DFT results

Compound & Space group & Functional & Result \\
\hline
TaTi$_3$Mo$_5$ & Cm, No. 8 & r2SCAN meta-GGA & mean nearest-neighbour (NN) distance of titanium for a coordination number of 14 2.950 Å; mean nearest-neighbour (NN) distance of tantalum for a coordination number of 14 2.954 Å \\
HfTiPt3 & Cmcm & r2SCAN meta-GGA & mean nearest-neighbour (NN) distance of titanium for a coordination number of 14 2.987 Å \\